{"compound": "ordered In₀.₈₇₅Ga₀.₁₂₅Se", "space_group": "R3m, no. 160", "method": "HSE06 with spin-orbit coupling", "density-of-states mass of the n side's electrons [mₑ]": 0.17, "calculated excess of its least direct gap over that gap [eV]": 0.00}
{"compound": "Ag₃CuZnBeSi₂Se₇S", "space_group": "P1, no. 1", "method": "HSE06 with spin-orbit coupling", "density-of-states mass of the n side's electrons [mₑ]": 0.21, "calculated excess of its least direct gap over that gap [eV]": 0.00}